Computed values

| crystal | space group | theory | mean nearest-neighbour (NN) distance of yttrium for a coordination number of 14 [angstrom] |
|---|---|---|---|
| LaYRu2Pb2Si2 | P-1 | r²SCAN | 3.317 |